DFT results

| Formula | Space group | Case | Functional | Remark | Li 1s binding energy minus that of lithium substituting for gallium in charge state -2 [eV] |
|---|---|---|---|---|---|
| β-Ga2O3 | C2/m | Li on Ga's site next to Li on Ga's site, charge 0, on the Ga site with 4 O at 1.84 to 1.87 Å, atom: Li with 4 O at 1.85 to 2.05 Å, part of the defect | PBEsol ΔSCF on r2SCAN geometries | such values missed their lab check, which had only other elements | 1.24 |